Task: estimate the GGA-PBE result for the (10-10) surface of TiReSi [P-62m] (13.7 Å film).
Answer: work function Φ 4.26 eV

Task: estimate the GGA-PBEsol result for the (100) surface plane of monoclinic NbAs2 (niobium arsenide) [C2/m] (t_film = 8.1 Å).
Answer: work function Φ 4.65 eV

Task: estimate the r2SCAN meta-GGA result for the (11-20) surface plane of rhombohedral TlIn intermetallic [R-3m] (t_film = 7.0 Å).
Answer: work function Φ 3.77 eV

Task: estimate the optB88-vdW result for a 2D sheet of trigonal TiS2 (titanium sulfide) [P-3m1] (5-layer slab).
Answer: work function Φ 5.91 eV

Q: What does r²SCAN+rVV10 give for the (110) surface plane of tetragonal WCoCuAl intermetallic [P4mm] (t_film = 7.9 Å) (remark: doubtful)?
A: The work function Φ is 4.52 eV.

Q: What does GGA-PBEsol give for the (001) surface plane of orthorhombic Ta2NbGe6 (tantalum niobium germanide) [C222] (t_film = 13.5 Å)?
A: The work function Φ is 4.41 eV.

In the lab, CrSi (P213) shows a work function of 3.47 eV (298 K).
Task: estimate the GGA-PBE result for a FeSi-type CrSi(001) slab (t_film = 9.1 Å) (remark: doubtful).
Answer: work function Φ 4.35 eV

Q: What does optB86b-vdW give for a tetragonal WGeSi(110) slab [I4mm] (t_film = 9.3 Å)?
A: The work function Φ is 4.57 eV.